Computed values

compound; case; theory; remark; result
Ru_6 cluster on α-cristobalite SiO2(101) (2.4 OSiMe3/nm², 2.4 OH/nm²); most stable configuration found, no reaction with the surface; PBEsol; "the same calculation in r2SCAN+rVV10 missed its lab check; may include a change of the surface itself; an atom lies within the surface; rests on an intact structure that is metastable against reacting with the surface"; "binding energy per atom relative to isolated adatoms (positive = bound) 2.85 eV; E_(N−1) + E_1 − E_N (adsorbed clusters and isolated adatom) 3.31 eV; reaction energy for dissociation into adsorbed fragments of 4 and 2 atoms 5.79 eV; reaction energy for dissociation into adsorbed fragments of 3 and 3 atoms 6.35 eV"
Bi_4 on Si(111):CH3, one CH3 per outermost Si atom; most stable configuration found, no reaction with the surface; HSE06+D3(BJ)//r2SCAN+rVV10; the same calculation in r2SCAN+rVV10 missed its lab check; "binding energy per atom relative to isolated adatoms (positive = bound) 1.98 eV; mean adsorption energy per atom relative to free atoms (positive = exothermic) 2.22 eV; reaction energy for dissociation into adsorbed fragments of 2 and 2 atoms 3.40 eV"